Calculated properties

r2SCAN meta-GGA gives the (20-21) face of WB4 (tungsten tetraboride) (#194) a γ_surf of 3.0 J m-2.

r2SCAN meta-GGA predicts that FeNiAl2 (P4/mmm) has an atomic volume of 12 A^3/atom.

r²SCAN+rVV10 predicts that Ca3Cu2O4Cl2 (#139) has a highest magnetic moment on any atom of 0.49 μB, a Js of 0.00 T and an energy by which FM order is favored over the best competing order of -62 meV per magnetic atom.

r2SCAN meta-GGA predicts that Gd8Fe7O24 (#2) has a density of 7.47 g/cm3, a ΔE vs. competing phases of -6 meV/atom and a cohesive energy of 6.13 eV atom⁻¹.

SCAN predicts that Na8OS3 (I4/mmm) has an E_form of -1.3 eV atom⁻¹.

r²SCAN+rVV10 predicts that the (11-20) surface of Ba6BiSc(BO3)6 (R-3) (remark: about 2.1 eV more on a face of like energy) has an E_vac − E_VBM (semilocal DFT) of 3.41 eV and a χ (semilocal DFT) of -0.95 eV.

derived from HSE06, and from the study of self-trapping (r²SCAN+rVV10, with the carrier's self-interaction removed), with any spin-orbit correction gives K10H(CH3)(CN2)4 (P-1) a computed bandgap with any SOC correction, minus the depth of the hole polaron level of 2.45 eV.

r²SCAN+rVV10 predicts that Mg4HgS5 (#87) has a net spin moment of 0.0 Bohr magnetons per atom.

r²SCAN+rVV10 predicts that BiAlS3 (#12) has an E_form of -0.8 eV atom⁻¹.

HSE06 hybrid DFT predicts that Hf5Mo3O19 (P-1) has a computed minimum direct band gap of 3.16 eV.

r2SCAN meta-GGA gives MoRe4C3 (#187) an E_form of -0.1 eV atom⁻¹.

HSE06 hybrid DFT gives BaSrZrTiN4 (#99) a computed Eg of 2.0 eV.

r²SCAN+U gives CaMn2O4 (#43) a highest magnetic moment on any atom of 3.27 μB, a Js of 0.00 T and an energy by which FM order is favored over the best competing order of -54 meV per magnetic atom. Experimentally, CaMn2O4 (orthorhombic, Pbcm) has an ordered moment of 3.6 μB (for Mn, 4.2 K).

r2SCAN meta-GGA gives a neutral Sc vacancy (V_Sc) in Sc18Co8Ga4GeSi (#123) a change in total supercell magnetisation on introducing a vacancy of 2.52 μB.

HSE06 hybrid DFT gives Ba32Y15IrO48F16 (#8) a computed Eg of 3.4 eV.

r2SCAN meta-GGA gives the (10-11) face of Y2AlC (#194) (remark: perhaps lowered by a distortion) a γ_surf of 0.7 J m-2.